DFT results

Compound & Symmetry & System & Functional & Remark & Result \\
\hline
the aqueous cleavage of the Si-Si bond of Si(SiH3)2(OH)-SiH3 (a cluster model of silicon) by HF2⁻ with NH4⁺ & - & 3 further explicit waters, etchant at 1 mol/L, its parts already together, associative path & LC-ωPBE-D3(BJ)/SMD//B3LYP-D4 & this method missed its lab check & Gibbs free energy barrier at 25 °C (largest rise from the reactants or any preceding minimum) 105.4 kJ/mol; log10(k$_{Eyring}$/s⁻¹) per bond at 25 °C with 1 mol/L pre-associated etchant -5.7 \\
adsorbate-free Si(001)-2×1 with one Ge atom on the nearest crystallographically similar top site not bonded to the site & - & reaction PH3(g) → PH2* + H* (dissociative adsorption) at the two atoms of one dimer (bare Si and bare Si), surface cell area 2.36 nm² & r2SCAN+rVV10 & not checked against measurements & E(product) − E(separated reactants) -2.36 eV \\
Ru(0001)-(2×2)-O (0.25 ML, hcp sites) & - & reaction MoF6 → MoF5* + F*, 1.01 nm² surface unit cell & rev-vdW-DF2//r2SCAN+rVV10 & r2SCAN+rVV10 missed its lab check on barriers & activation barrier from the adsorbed state 0.04 eV; transition-state energy relative to the separated reactants -0.62 eV \\
SiH3(NiPr2) adsorbed on hydroxylated monoclinic HfO2(-111), with 2.3 terminal OH, 2.3 bridging OH and 2.3 H2O per nm² & - & coverage 0.76 per nm², intact & r2SCAN+rVV10 & - & shortest bond from adsorbate H to surface Hf 2.26 Å; maximum change in Si–H bond length upon adsorption 0.032 Å; maximum change in Si–N bond length upon adsorption -0.011 Å \\
bare Si(001) slab with the (2×1) reconstruction & - & band of the O-H stretch of OH bonded to Si (one mode per cell) at the reacting site after the step H2O(g) → OH* + H* (at the two atoms of one dimer (bare Si and bare Si)), 2.4 nm² supercell & GGA-PBEsol & the product may have lower forms & harm. freq. 3684 cm-1 \\
amorphous Ta2O5 with 4.7 OH per nm² & - & reaction MoF6 → MoF5* + F* (with one of the surface's O pulled off it and onto the Mo in the product's settled form), 1.27 nm² cell & ωB97M-V//r2SCAN+rVV10 & r2SCAN+rVV10 missed its lab check on barriers; includes a surface proton's move; one patch of a glass that a learned potential made; the slab has a lower form & activation barrier from the adsorbed state 0.54 eV \\
bare amorphous InGaZnO4 & - & surface Zn atom (bonded to 3 O, and to Cl of the adsorbate; 2.7 Å below the adsorbate-free surface's top heavy atom) beside intact adsorbed BCl3, coverage 0.86 per nm² & HSE06 ΔSCF on r2SCAN+rVV10 geometries & its lab check passed, but had no case like this; one small patch, and a learned potential made the glass; partly dissociated, with a bond stretched by over 18%; at best metastable, as a reacted form is lower & XPS chemical shift of Zn 2p3/2 from the substrate component 0.23 eV \\
reaction NH$_{3}$* + O* → NH$_{2}$* + OH* on the Ni/Si-terminated NiSi(111) surface & - & - & harmonic transition-state theory on RPBE//rev-vdW-DF2 & - & common logarithm of the rate constant of the forward reaction in s⁻¹ per site, at 200 °C and unit coverages 6.7; common logarithm of the rate constant of the forward reaction in s⁻¹ per site, at 300 °C and unit coverages 7.7; common logarithm of the rate constant of the forward reaction in s⁻¹ per site, at 400 °C and unit coverages 8.3; log10 of the site-normalized backward rate constant in s⁻¹ at unit coverages, 300 °C 4.6 \\
reaction C2H6* → 2 CH3* on N-terminated ε-TaN(10-11) & - & - & harmonic transition-state theory on optB88-vdW//rev-vdW-DF2 & the same calculation in rev-vdW-DF2 missed its lab check on barriers & decadic logarithm of the forward rate coefficient in s⁻¹ at 200 °C -5.2; decadic logarithm of the forward rate coefficient in s⁻¹ at 300 °C -2.1; decadic logarithm of the forward rate coefficient in s⁻¹ at 400 °C 0.1; log10 of the site-normalized backward rate constant in s⁻¹ at unit coverages, 300 °C -11.2; log10 of the reactive uptake coefficient per gas-surface collision at T = 300 °C -12.3 \\
monoclinic As$_{2}$Se$_{3}$ & No. 14 & B dopant on an As site, site 4e (3 × Se, mean bond length 2.42 Å) & DD-RSH-CAM & a further charge may be stable; a charge may not be stable & most positive stable charge 0.00 e \\
bare AlN(10$\bar{1}$0) & - & reaction Mg (adatom) + Al (top layer) → Mg (top layer) + Al (adatom) (an adatom's exchange into the top layer), surface cell area 1.23 nm² & r2SCAN+rVV10 & not checked against measurements & reaction energy 0.27 eV \\
CaZrO$_{3}$ in its perovskite form & - & (111)-oriented single-domain P21/c film, misfit strain u$_{m}$ = +2%, pseudocubic axes ordered a ≤ b ≤ c, 0 K, fixed-strain boundary conditions & DFT-LDA & not checked against measurements & out-of-plane dielectric constant between fields of ±1 MV/cm 42.0; out-of-plane induced polarization at 1 MV/cm 3.63 μC/cm²; energy-storage density W at 1 MV/cm normal to the film 1.81 J/cm³ \\
copper at a Σ3 (112)[1$\bar{1}$0] symmetrical tilt grain boundary in face-centered cubic iridium & - & solute in place of Ir, solute density per area 2.76 nm⁻² & PBEsol + Landauer transport & the same calculation in r2SCAN missed its lab check on pure metals' clean boundaries; may not be converged & solute contribution to the specific grain boundary resistance 0.161 fΩ m²; AR 0.724 fΩ m²; average electron reflection coefficient 59.3 %; ballistic Landauer conductance per unit area 0.8188 ×10¹⁵ S/m² \\
slab model of the orthorhombic Pca21 Hf$_{0.5}$Zr$_{0.5}$O$_{2}$ (101) surface (free-standing, 8 cation layers) & - & polar along c, Hf and Zr ordered in alternate layers, after adsorption of 5 H$_{2}$O on each face of the 37 Å² cell & r2SCAN+rVV10 & not checked against measurements & mean cation–anion bond length in cation layer 7 (numbered from the positively polarized face) 2.136 Å; mean cation–anion bond length in cation layer 8 (numbered from the positively polarized face) 2.134 Å \\
antipolar orthorhombic (Pbca) HfO$_{2}$ doped with 3.12 cat.% Ca, charge-compensated by oxygen vacancies on 1.56% of the O sites & - & film constrained in plane to the (001) net of the polar phase, biaxially strained by +1%, own lowest-energy orientation, alloy modeled by one Hf$_{31}$CaO$_{63}$ SQS & r2SCAN+rVV10 & - & cell volume normalised by the number of cation sites 33.31 Å3; average in-plane normal stress, (σ$_{1}$ + σ$_{2}$)/2, tension positive 2.7 GPa \\
the CsCl-type IrAl(110) / 4 atomic planes of bcc Ta(110) / CsCl-type IrAl(110) junction & - & listed from the bottom up, matched at 4:6:4 surface cells, strained by up to 3.1%, each crystal's close-packed rows turned from the last one's by 16° then 16° & r2SCAN + Landauer transport & this method missed its lab check on sharp joins of pure metals; an idealized interface & AR 12.2 fΩ m²; average electron reflection coefficient 79.9 %; ballistic Landauer conductance per unit area 0.06534 ×10¹⁵ S/m² \\